Simulation summary

SevenNet-l3i5 (machine-learned potential) gives a neutral Co vacancy in SmCoIn5 (P4/mmm) (28-atom cell, from the pure elements) (remark: not the ground state) a formation energy of 0.5 eV.
DFT (PBEsol) gives neutral Ag on the Sn site (6-fold site) in AgTlSn$_{2}$Cl$_{6}$ (#1) (30-atom simulation cell, with respect to the elemental phases) a formation energy of 2.0 eV.